1. Pd3Pt9Al4 in Amm2: DFT-PBEsol V/N 14.5 Å^3/atom
2. Na5GaGe2 in P21/m: PET-OMat-S (machine-learned potential) V/N 27.1 Å^3/atom
3. Mg5Zn4 in I4/mmm: r2SCAN+D3(BJ)-ATM V/N 17.6 Å^3/atom
4. Ni2MnFe in C2: DFT-PBEsol (remark: doubtful) V/N 10.7 Å^3/atom
5. InGaSb2 in Pmc2_1: DFT-PBEsol V/N 31.5 Å^3/atom
6. W2RuNi2Si4 in P3m1: DFT-PBEsol V/N 14.6 Å^3/atom
7. IrPd2Ge4 in P-1: PET-OMat-S (machine-learned potential) V/N 17.2 Å^3/atom
8. LaNiCuSi2 in P4/nmm: r2SCAN+rVV10 V/N 16.4 Å^3/atom
9. CsAg2Cl3 in Cmcm: DFT-PBEsol V/N 29.3 Å^3/atom
10. ScNb2Si2 in P4/mbm: DFT-PBEsol V/N 16.1 Å^3/atom
11. CsRbCaCl4 in I4mm: DFT-r2SCAN V/N 34.7 Å^3/atom
12. GaSeF in Pnnm: r2SCAN+D3(BJ) V/N 19.1 Å^3/atom
13. In2AlN3 in I-4m2: PET-MAD-S 1.6 (machine-learned potential) V/N 13.7 Å^3/atom
14. Y3Sc3C2 in C2: PET-OMAD-S (machine-learned potential) V/N 21.6 Å^3/atom
15. Ru2Ni3Al3Si2 in Amm2: MACE-MPA-0 (machine-learned potential) V/N 12.2 Å^3/atom
16. NdAlH6 in R-3m: DFT-PBEsol V/N 8.6 Å^3/atom